Simulation summary

An oxygen–carbon defect pair (O<sub>i</sub>–C<sub>Si</sub>) in beta-Si<sub>3</sub>N<sub>4</sub> (charge -1, spin 1/2, about C1 symmetry, nucleus: N with 3 Si at 1.72 to 1.76 Å, 2.92 Å from the atom with the most spin) was studied in HSE (remark: this charge is never the stable one), where its smallest-magnitude principal value of the ¹⁴N hyperfine tensor equals 0.32 MHz, its intermediate-magnitude principal value of the ¹⁴N hyperfine tensor equals 0.32 MHz, its ¹⁴N HFC tensor principal value of greatest magnitude equals 8.87 MHz and its core polarisation term of the ¹⁴N isotropic HFCC equals -2.67 MHz. A silicon dopant on a nitrogen site (SiN) in w-AlN (charge +2, spin 3/2, about C3v symmetry, nucleus: N with 4 Al at 1.86 to 1.91 Å, 2.94 Å from the atom with the most spin, mean of 3 alike) was studied in HSE, where its smallest-magnitude principal value of the ¹⁴N hyperfine tensor equals 3.99 MHz, its intermediate-magnitude principal value of the ¹⁴N hyperfine tensor equals 4.00 MHz, its ¹⁴N HFC tensor principal value of greatest magnitude equals 9.52 MHz and its core polarisation term of the ¹⁴N isotropic HFCC equals -1.70 MHz.